At the r²SCAN with half a core hole level, an O atom (of a hydroxyl; neighbours Ga at 1.85 Å (which has 4 O), In at 2.16 Å (5 O); H at 0.990 Å; 0.99 Å from the defect) at interstitial H (charge +1; as a hydroxyl; nearest metals Ga at 2.4 Å, Ga at 2.6 Å, In at 2.8 Å, Zn at 3.1 Å and In at 3.3 Å) in amorphous In-Ga-Zn oxide (In:Ga:Zn = 1:1:2) (remark: such values missed their lab check; a learned potential made the glass) shows a shift of the onset of the O K-edge absorption (relative to the same atom without the defect) of 2.52 eV and a shift of the centroid of the O K-edge absorption (relative to the same atom without the defect) of 1.29 eV.

According to r²SCAN molecular dynamics, the recoil ejection of S from the surface of surface obtained by adding 6.1 S atoms per nm² to bare Cu(111) (kick along the outward normal to the S atom, which has 3 S-Cu bonds to the surface and is outermost, 0.66 nm² cell at 0 K, one trajectory after a recoil of 4.769 eV) has a kinetic energy of the S along the normal (at 10.08 fs) of 3.63 eV, a kinetic energy of the S along the normal (at 23.26 fs) of 1.88 eV, a kinetic energy of the S along the normal (at 42.09 fs) of 0.90 eV, a kinetic energy of the S along the normal (at 67.07 fs) of 0.47 eV and a kinetic energy of the S along the normal (at 101.04 fs) of 0.28 eV.